Crystal; Space group; Case; Theory; Remark; A_iso(¹⁸⁹Os) [MHz]
α-quartz silicon(IV) oxide; #154; substitutional osmium on the silicon site, charge -1, spin 3/2, about C2 symmetry, nucleus: Os with 4 O at 1.93 to 1.94 Å, part of the defect and with the most spin; HSE06; "transition-metal guests' couplings missed their lab check; much of the isotropic part may be the PAW potential's error; the PAW potential made test molecules' isotropic parts too large; the orbital term is left out, and may be large; the isotropic part lacks core polarization; in a test radical the isotropic part was over 25% off the all-electron value"; -343